formula & symmetry & case & functional & remark & (0/−) defect level above the top of the valence band [eV] & (0/−) defect level below the bottom of the conduction band [eV] \\
\hline
monoclinic HfO2 & P21/c & Hf vacancy & HSE06 & the host may rearrange around v_Hf(0); the host may rearrange around v_Hf(-1) & 1.98 & 3.71 \\